| Formula | Space group | Case | Functional | Remark | Highest phonon wavenumber at q = 0 (without LO–TO splitting) [cm-1] |
|---|---|---|---|---|---|
| ZnIn2 | Fm-3m | - | PBE | without LO-TO splitting | 152 |
| L12 LaPd3 | Pm-3m | -3.6% biaxial strain in the (001) plane | AM05 | without LO-TO splitting | 181 |